- ordered W0.25Mo0.75Se0.75Te1.25 (space group #156): GGA-PBE conduction-band effective mass 0.69 mₑ